r2SCAN+rVV10 gives KAsS2 (R-3) a bulk modulus of 17 GPa. r2SCAN predicts that Hf7Ir2N6 (R-3m) has a bulk modulus of 252 GPa. PBEsol gives LaYO2 (R-3m) a bulk modulus of 104 GPa. r2SCAN+rVV10 gives CaLa7Si8Te24 (R3) a bulk modulus of 22 GPa. r2SCAN gives MgRhSi (Pnma) a bulk modulus of 138 GPa. r2SCAN+rVV10 predicts that HfGe2MoTe3O2F16 (C2) has a bulk modulus of 23 GPa. r2SCAN predicts that GdUO4 (I41/amd) has a bulk modulus of 205 GPa. r2SCAN predicts that ScCo7Ga16 (C2/m) has a bulk modulus of 106 GPa.